Simulation summary

hybrid DFT (HSE06) gives Ni substituting for Fe in barium iron tantalate (#225) (1 in 4) (remark: not the ground state; doubtful) a calculated largest energy gap near the Fermi level of 2.039 eV.